Calculated properties

## CuIr4Pt3 in Fmm2
r2SCAN results
volumetric mass density: 20.37 g cm⁻³
average nearest-neighbour interatomic distance: 2.709 Å
unit-cell parameter a: 5.459 Å
cell parameter along the b axis: 8.907 Å
c: 9.505 Å
⟨dNN⟩ (Pt site, 12-fold coordination): 2.737 Å

## S5Zr in Cmcm
r2SCAN+D3(BJ) results
volumetric mass density: 3.136 g cm⁻³
average nearest-neighbour interatomic distance: 2.305 Å
unit-cell parameter a: 3.504 Å
cell parameter along the b axis: 13.14 Å
c: 11.57 Å
⟨dNN⟩ (Zr site, 8-fold coordination): 2.596 Å

## BaFeO6SbSr in F-43m
r2SCAN results
volumetric mass density: 6.401 g cm⁻³
average nearest-neighbour interatomic distance: 2.162 Å
unit-cell parameter a: 8.028 Å
⟨dNN⟩ (Fe site, 6-fold coordination): 2.025 Å

## CdO4Sr3 in Pm-3m
PBEsol results
volumetric mass density: 5.718 g cm⁻³
average nearest-neighbour interatomic distance: 2.517 Å
unit-cell parameter a: 5.034 Å
⟨dNN⟩ (Cd site, 6-fold coordination): 2.517 Å

## VW4Ge3 in I4/mcm
r2SCAN results
volumetric mass density: 14.12 g cm⁻³
average nearest-neighbour interatomic distance: 2.549 Å
unit-cell parameter a: 9.826 Å
c: 4.891 Å
⟨dNN⟩ (Ge site, 10-fold coordination): 2.662 Å

## S4Sn3Te4V in C2
PBEsol results
volumetric mass density: 5.420 g cm⁻³
average nearest-neighbour interatomic distance: 2.567 Å
unit-cell parameter a: 12.71 Å
cell parameter along the b axis: 7.617 Å
c: 7.699 Å
lattice angle β of the conventional cell: 120.7 degrees

## Cu3Al5 in Pmmm
r2SCAN results
volumetric mass density: 4.843 g cm⁻³
average nearest-neighbour interatomic distance: 2.659 Å
unit-cell parameter a: 3.722 Å
cell parameter along the b axis: 3.877 Å
c: 7.736 Å
⟨dNN⟩ (Cu site, 12-fold coordination): 2.696 Å

## Cs2F6KRh in Fm-3m
HSE06 results
volumetric mass density: 4.541 g cm⁻³
average nearest-neighbour interatomic distance: 2.297 Å
unit-cell parameter a: 9.139 Å
⟨dNN⟩ (K site, 6-fold coordination): 2.584 Å
lab value: density = 4.59 g/cm³ (elpasolite, powder), a = 9.049 Å (elpasolite, powder)

## silver thiogallate in P3m1
HSE06 results
volumetric mass density: 5.288 g cm⁻³
average nearest-neighbour interatomic distance: 2.446 Å
unit-cell parameter a: 3.575 Å
c: 6.856 Å
⟨dNN⟩ (Ga site, 6-fold coordination): 2.465 Å
lab value: AgGaS2 (I-42d): density = 4.69 g/cm³ (single crystal, 298 K, X-ray diffraction)

## Ba2CaSSe3Sr in C2/m, C2/m order with 50% unlike pairs
HSE06 results
volumetric mass density: 4.412 g cm⁻³
average nearest-neighbour interatomic distance: 3.102 Å
unit-cell parameter a: 15.45 Å
cell parameter along the b axis: 8.944 Å
c: 8.955 Å
lattice angle β of the conventional cell: 125.3 degrees

## As2Ni3O8 in P-1
HSE06 results
volumetric mass density: 4.857 g cm⁻³
average nearest-neighbour interatomic distance: 1.745 Å
unit-cell parameter a: 4.977 Å
cell parameter along the b axis: 5.409 Å
c: 6.601 Å
⟨dNN⟩ (Ni site, 4-fold coordination): 1.990 Å
lab value: As2Ni3O8 (xanthiosite, P21/c): density = 5.47 g/cm³

## Cd2CuSe4Sn in Imm2
r2SCAN+rVV10 results
volumetric mass density: 6.128 g cm⁻³
average nearest-neighbour interatomic distance: 2.560 Å
unit-cell parameter a: 7.067 Å
cell parameter along the b axis: 7.109 Å
c: 7.799 Å
⟨dNN⟩ (Se site, 4-fold coordination): 2.709 Å

## dimolybdenum phosphide in I4/mcm
r2SCAN results
volumetric mass density: 8.812 g cm⁻³
average nearest-neighbour interatomic distance: 2.492 Å
unit-cell parameter a: 5.734 Å
c: 5.110 Å
⟨dNN⟩ (P site, 10-fold coordination): 2.505 Å

## RuInF6 in R-3m
r2SCAN results
remark: not the ground state
volumetric mass density: 4.491 g cm⁻³
average nearest-neighbour interatomic distance: 1.998 Å
unit-cell parameter a: 7.535 Å
c: 7.442 Å
⟨dNN⟩ (In site, 12-fold coordination): 2.927 Å

## CeRhNiSnSb in P4/nmm
PBEsol results
volumetric mass density: 9.237 g cm⁻³
average nearest-neighbour interatomic distance: 2.644 Å
unit-cell parameter a: 4.329 Å
c: 10.40 Å
⟨dNN⟩ (Ce site, 16-fold coordination): 3.337 Å

## B2Co3Zn2 in Cmmm, spins alternating (001) planes
PBEsol results
volumetric mass density: 8.181 g cm⁻³
average nearest-neighbour interatomic distance: 2.086 Å